r2SCAN ΔSCF run on wurtzite GaN (space group P63mc), Mg on Ga's site next to interstitial H, charge 0, atom: Mg with 4 N at 2.02 to 2.16 Å, part of the defect (remark: such values missed their lab check, which had only other elements; the frozen core may make Mg's shifts 10 to 20% too large) finished: Mg 2p XPS chemical shift vs. Mg on the Ga site (q = -1) = 1.24 eV, initial-state contribution to the Mg 2p core-level shift relative to substitutional Mg on the Ga site in charge state -1 = 1.14 eV, final-state contribution to the Mg 2p core-level shift relative to Mg on the Ga site in charge state -1 = 0.10 eV
r2SCAN ΔSCF run on β-trisilicon tetranitride, Mg_Si–Hᵢ, charge -1, atom: Mg with 4 N at 1.91 to 2.03 Å, part of the defect (remark: such values missed their lab check, which had only other elements; the frozen core may make Mg's shifts 10 to 20% too large) finished: Mg 2p XPS chemical shift vs. Mg on the Si site (q = -2) = 0.93 eV, initial-state contribution to the Mg 2p core-level shift relative to substitutional Mg on the Si site in charge state -2 = 0.92 eV, final-state contribution to the Mg 2p core-level shift relative to Mg on the Si site in charge state -2 = 0.01 eV
HSE06 ΔSCF on r2SCAN geometries run on HfZrO4 (space group Pc), C on O's site next to Mg on Hf's site, polar orthorhombic phase, Hf and Zr in alternate (001) planes, charge +2, on the O site with 2 Hf at 2.04 to 2.13 Å and 1 Zr at 2.17 Å, atom: Mg with 6 O at 1.91 to 2.28 Å and 1 C at 2.34 Å, part of the defect (remark: such values missed their lab check, which had only other elements; the frozen core may make Mg's shifts 10 to 20% too large) finished: Mg 2p XPS chemical shift vs. Mg on the Hf site (q = -2) = 0.48 eV
r2SCAN ΔSCF run on monoclinic hafnium(IV) oxide, Mg_Hf–Hᵢ, charge -1, atom: Mg with 7 O at 2.07 to 2.50 Å and 1 H at 2.09 Å, part of the defect (remark: such values missed their lab check, which had only other elements; the frozen core may make Mg's shifts 10 to 20% too large) finished: Mg 2p XPS chemical shift vs. Mg on the Hf site (q = -2) = 0.40 eV, initial-state contribution to the Mg 2p core-level shift relative to substitutional Mg on the Hf site in charge state -2 = 0.43 eV, final-state contribution to the Mg 2p core-level shift relative to Mg on the Hf site in charge state -2 = -0.03 eV